Calculated properties

[rev-vdW-DF2] HCHO adsorbed on the (0001) surface of Ru precovered with 3.1 Me-amd per nm², 1.59 nm² cell, Me-amd: N,N'-dimethylacetamidinate (remark: this method missed its lab check on clean surfaces): E_ads (negative if bound) = -1.18 eV
[r²SCAN+rVV10] MoO2Cl2 at the OH-terminated Si(111) surface, one OH per topmost Si, coverage 0.87 per nm², intact (remark: not checked against measurements; the gap nearly closes, so it's sensitive to the cell and method; an idealized termination; at best metastable, as a reacted form is lower in r2SCAN+rVV10): adsorption energy E_ads (negative = exothermic) = -0.97 eV
[r²SCAN+rVV10//rev-vdW-DF2] Rh(Me-amd)(CO)2 adsorbed on Rh(111) precovered with 5.7 NH per nm², 1.57 nm² cell, Me-amd: N,N'-dimethylacetamidinate (remark: the same calculation in rev-vdW-DF2 missed its lab check on clean surfaces; the slab's lower magnetic state isn't used): E_ads (negative if bound) = -2.86 eV
[rev-vdW-DF2//r²SCAN+rVV10] Ti(OiPr)4 adsorbed on hydroxylated wurtzite ZnO(0001), with 5.6 bridging OH per nm², coverage 0.69 per nm², intact (remark: not checked against measurements; partly dissociated, with a bond stretched by over 18%; the slab has an unscreened polarization field; a bond of the surface opens): adsorption energy E_ads (negative = exothermic) = -2.19 eV
[optB88-vdW//rev-vdW-DF2] Ir(CH2CHCH2)(CO)3 on CO-precovered Ir(211) (7.7 CO/nm²), 1.82 nm² cell (remark: the same calculation in rev-vdW-DF2 missed its lab check on clean surfaces; an adsorbed state may be short-lived; it may split as it lands): E_ads (negative if bound) = -2.53 eV, weakening of adsorption relative to the clean surface (positive if weaker) = 1.30 eV
[r²SCAN+rVV10//rev-vdW-DF2] Mo(acac)3 adsorbed on Mo(110) precovered with 24.0 B per nm², 1.75 nm² cell, acac: acetylacetonate (remark: the same calculation in rev-vdW-DF2 missed its lab check on clean surfaces; the search may have missed a lower arrangement of the layer): E_ads (negative if bound) = -1.91 eV
[RPBE-D3//r²SCAN+rVV10] SiH3(NiPr2) on clean monoclinic HfO2(001), coverage 0.95 per nm², intact (remark: not checked against measurements; the surface is metastable, as it has a lower form; at best metastable, as a reacted form is lower in r2SCAN+rVV10; a bond of the surface opens): adsorption energy E_ads (negative = exothermic) = -1.68 eV